At the PBEsol level, BeHg3Te4 [P-4m2] shows a formation energy per atom of -0.1 eV/atom.
At the HSE06 level, rhombohedral Ca₂Rh₃Li [R3̄m] (remark: without LO-TO splitting) shows a highest Γ-point phonon frequency of 410 cm^-1.
According to rev-vdW-DF2, tetragonal Cs₃AuCl₂ [I4/mmm] has an average electron effective mass of 0.45 mₑ.
Experiment gives unstrained ZnS (sphalerite, F-43m) a refractive index of 2.37 (at 589 nm, mineral). Experiment gives unstrained ZnS (zincblende, F-43m) an electronic permittivity of 5. At the PBEsol level, zinc-blende ZnS [F-43m] (+4.5% shear strain between [110] and [001]) shows a lowest optical-branch frequency at the BZ center (negative for an imaginary mode) of 274.8 cm^-1, an orientationally averaged electronic relative permittivity ε_r,∞ of 6.084 and a static refractive index n(0) averaged over directions of 2.467.